Calculated properties

Compound, System, Functional, Remark, Specific resistance for spin-up electrons [fΩ m²], "Specific resistance, ↓ spin channel only [fΩ m²]"
Co substituting for Ni at the Σ3 (111)[1-10] symmetric tilt grain boundary in CsCl-type NiAl, 3.52 solute atoms per nm², r2SCAN + Landauer transport, this method missed its lab check on pure metals' clean boundaries; what a magnetic solute adds depends strongly on the functional; the functionals differ on the solute's moment; may not be converged, 1.45, 2.15